KBr3 (space group Pnma) was studied in DFT (r2SCAN), where its net magnetization equals 0.00 μB per atom.
tetragonal CuH₂Rh₂ (space group I4/mmm) was studied in DFT (r2SCAN), where its net magnetization equals 0.16 μB per atom.
Within DFT (r2SCAN), beta-BaCu₄S₃ is found to have a net magnetization of 0.00 μB per atom.
monoclinic AgAs₂LiTe₄ (space group P2₁/m) was studied in r2SCAN+rVV10, where its net magnetization equals 0.00 μB per atom.
Within DFT (r2SCAN), cubic SnTe (space group Pm-3m) is found to have a net magnetization of 0.00 μB per atom.
Within r2SCAN+rVV10, monoclinic O₄ScV (space group P2/c) is found to have a net magnetization of 0.00 μB per atom.
cubic LiSbZn (space group F-43m) was studied in DFT (r2SCAN), where its net magnetization equals 0.00 μB per atom.
triclinic CrMn₁₂Ni₃Si₂₆ (space group P1) was studied in DFT (r2SCAN) (remark: the magnetic order is undecided), where its net magnetization equals 0.00 μB per atom.
CaMgGe2O6 (space group R3) was studied in DFT (r2SCAN), where its net magnetization equals 0.00 μB per atom.
cubic Ba₂CdLi (space group Fm-3m) was studied in DFT (LDA), where its net magnetization equals 0.00 μB per atom.
Within r2SCAN+rVV10, orthorhombic BrO₂Ta (space group Cmcm) is found to have a net magnetization of 0.00 μB per atom.
Within DFT (PBEsol), AgHfF5 (space group I-4) is found to have a net magnetization of 0.00 μB per atom.
Within DFT (r2SCAN), rhombohedral CHf₄N₂S₂ (space group R-3m) is found to have a net magnetization of 0.00 μB per atom.
Within DFT (r2SCAN), rhombohedral C₃Ta₄Ti (space group R-3m) is found to have a net magnetization of 0.00 μB per atom.
Within r2SCAN+rVV10, hexagonal I₇Nb₃Te (space group P6₃mc) is found to have a net magnetization of 0.00 μB per atom.
Within DFT (PBEsol), cubic CCdSc₃ (space group Pm-3m) (remark: the magnetic order is undecided) is found to have a net magnetization of 0.16 μB per atom.